Within MACE-MPA-0 (machine-learned potential), Pt7ZrGe2(100) surface (I4/mmm) (8.0 Å thick) is found to have an E_surf of 1.7 J/m2.
Within GGA-PBEsol, Sn6Ni4Y(001) surface (I-42m) (13.9 Å thick) is found to have a mean density of states in a window of roughly ±0.2 eV centred on EF of 0.531 states/eV per atom.
A neutral Cs-on-K antisite in CsKZnSn (Amm2) (32-atom cell, from the pure elements) was studied in r²SCAN, where its E_form equals -0.1 eV.
A neutral silicon antisite on the zinc site (next to 8 Sc and 6 Zn) in Zn3Sc4Si (R-3m) (32-atom cell, chemical potentials of the pure elements) was studied in r²SCAN, where its E_form equals -0.4 eV.